1. Ga<sub>5</sub>AlP<sub>4</sub>Sb<sub>2</sub> (Pmm2), biaxially strained by +1.5% in the (001) plane, cell otherwise fixed: MACE-MPA-0 (machine-learned potential) strain energy 4.833 meV per atom, mean biaxial stress (tension positive) 2.130 GPa
2. kesterite-type Cu<sub>2</sub>ZnSnS<sub>4</sub>, -4.5% uniaxial strain parallel to [001]: PBEsol+D3(BJ) strain energy 5.919 meV per atom, uniaxial normal stress (compression negative) -2.045 GPa
3. PdSbAs (Pmn2<sub>1</sub>), -0.8% isotropic strain within the (001) plane: SevenNet-0 (machine-learned potential) (remark: doubtful: it relaxed to a cell whose proportions differ from the given one's by over 8%) strain energy 0.622 meV per atom, mean biaxial stress (tension positive) -0.550 GPa
4. half-Heusler ZrRhBi, biaxially strained by +2% in the (001) plane, cell otherwise fixed: MACE-MPA-0+D3(BJ) (machine-learned potential) strain energy 17.08 meV per atom, mean biaxial stress (tension positive) 5.983 GPa
5. AgBi<sub>3</sub>S<sub>6</sub> (P-1), [010] axis strained by +1.6%, remaining dimensions unchanged: optPBE-vdW strain energy 1.818 meV per atom, uniaxial normal stress (compression negative) 1.515 GPa
6. Cd<sub>4</sub>HgSSe<sub>4</sub> (R3m), +0.8% isotropic strain within the (0001) plane: Stillinger-Weber (force field) strain energy 1.204 meV per atom, mean biaxial stress (tension positive) 0.878 GPa
7. spinel CdIn<sub>2</sub>O<sub>4</sub>, +1.2% isotropic strain within the (111) plane: r2SCAN+rVV10 strain energy 2.974 meV per atom, mean biaxial stress (tension positive) 2.855 GPa
8. Ba2Lu2O5 (P4/mmm), -3% biaxial strain in the (001) plane: r2SCAN+D4 strain energy 24.15 meV per atom, mean biaxial stress (tension positive) -7.599 GPa
9. Ni<sub>2</sub>In<sub>3</sub> (P-3m1), +2% isotropic strain within the (11-20) plane: PET-OMAD-S (machine-learned potential) strain energy 7.403 meV per atom, mean biaxial stress (tension positive) 3.266 GPa
10. BaTiO<sub>3</sub> (Amm2), [100], [001] shear strain component = +3.38%: rigid-ion Morse (force field) (remark: doubtful) strain energy 5.970 meV per atom, shearing stress 4.414 GPa
11. BaHfP2O8 (C2/m), -1.5% uniaxial strain along [001]: PET-OMat-S (machine-learned potential) strain energy 0.938 meV per atom, uniaxial normal stress (compression negative) -1.266 GPa
12. Sc<sub>2</sub>AlN<sub>3</sub> (Immm), -0.5% uniaxial strain parallel to [001]: DFT (PBEsol) strain energy 0.374 meV per atom, uniaxial normal stress (compression negative) -2.146 GPa
13. ScAgCuIn (F-43m), -1% biaxial strain in the (001) plane: PET-OMat-S (machine-learned potential) strain energy 0.721 meV per atom, mean biaxial stress (tension positive) -0.620 GPa
14. K<sub>2</sub>HgSnSe<sub>4</sub> (I-42m), +1.5% isotropic strain within the (001) plane: PBEsol+D3(BJ) strain energy 1.867 meV per atom, mean biaxial stress (tension positive) 0.850 GPa
15. La<sub>2</sub>Fe<sub>2</sub>Al<sub>2</sub>C (C2/m), +1.6% isotropic strain within the (001) plane: SevenNet-l3i5 (machine-learned potential) strain energy 4.561 meV per atom, mean biaxial stress (tension positive) 2.440 GPa
16. KNaNb<sub>2</sub>O<sub>6</sub> (Pm), -2.25% isotropic strain within the (001) plane: DFT (PBEsol) strain energy 9.112 meV per atom, mean biaxial stress (tension positive) -5.236 GPa
17. h-BN, -1.2% isotropic strain within the (0001) plane: r2SCAN+rVV10 strain energy 9.505 meV per atom, mean biaxial stress (tension positive) -14.46 GPa
18. Na<sub>2</sub>ThAs<sub>2</sub> (P-3m1), +1.2% isotropic strain within the (11-20) plane: PET-OMat-S (machine-learned potential) strain energy 1.888 meV per atom, mean biaxial stress (tension positive) 0.924 GPa
19. GaAl<sub>2</sub>N<sub>3</sub> (I-4m2), -2% isotropic strain within the (001) plane: DFT (PBEsol) strain energy 7.682 meV per atom, mean biaxial stress (tension positive) -5.785 GPa
20. CdHgZn<sub>2</sub>Se<sub>4</sub> (P-42m), [110], [001] shear strain component = +3%: DFT (PBEsol) strain energy 2.039 meV per atom, shearing stress 0.865 GPa
21. LaInO<sub>3</sub> (P6<sub>3</sub>/mmc), -1.2% isotropic strain within the (0001) plane: r2SCAN meta-GGA strain energy 3.084 meV per atom, mean biaxial stress (tension positive) -2.470 GPa
22. RbSc<sub>2</sub>Cl<sub>7</sub> (Cmmm), biaxially strained by +3% in the (001) plane, cell otherwise fixed: DFT-LDA strain energy 15.44 meV per atom, mean biaxial stress (tension positive) 3.118 GPa
23. BaAu<sub>2</sub>SiTe<sub>3</sub>Se (P1), +1.6% uniaxial strain parallel to [100]: r2SCAN meta-GGA strain energy 0.573 meV per atom, uniaxial normal stress (compression negative) 0.348 GPa
24. Ga2Al2As3Sb (C2), -1% biaxial strain in the (001) plane: optB86b-vdW strain energy 1.866 meV per atom, mean biaxial stress (tension positive) -1.197 GPa
25. gamma-TiCu (P4/nmm), +3% biaxial strain in the (110) plane, other dimensions held: SevenNet-l3i5 (machine-learned potential) strain energy 25.87 meV per atom, mean biaxial stress (tension positive) 8.876 GPa
26. Ge2Si (I-4m2), +4.5% shear strain between [001] and [110]: r2SCAN meta-GGA strain energy 10.13 meV per atom, shearing stress 3.313 GPa
27. Mg<sub>2</sub>Cd<sub>3</sub>S<sub>3</sub>Se<sub>2</sub> (R3m), -1.5% isotropic strain within the (0001) plane: DFT (PBEsol) strain energy 3.299 meV per atom, mean biaxial stress (tension positive) -1.406 GPa
28. Mg<sub>4</sub>Zn<sub>2</sub>S<sub>4</sub>TeSe (Cm), [001], [010] shear strain component = +3%: DFT-LDA strain energy 1.041 meV per atom, shearing stress 0.489 GPa
29. CdZnSSe (Pmm2), +2.4% isotropic strain within the (001) plane: optPBE-vdW strain energy 4.374 meV per atom, mean biaxial stress (tension positive) 1.234 GPa
30. Ti2Se (P63/mmc), -3.6% biaxial strain in the (0001) plane, other dimensions held: SevenNet-l3i5 (machine-learned potential) strain energy 41.49 meV per atom, mean biaxial stress (tension positive) -11.15 GPa
31. MgZnO<sub>2</sub> (P-4m2), [001] axis strained by +2%, remaining dimensions unchanged: r2SCAN meta-GGA strain energy 2.093 meV per atom, uniaxial normal stress (compression negative) 3.111 GPa
32. Cd<sub>2</sub>HgSeTe<sub>2</sub> (Cm), [001], [010] shear strain component = +1.12%: PET-OMat-S (machine-learned potential) strain energy 0.271 meV per atom, shearing stress 0.223 GPa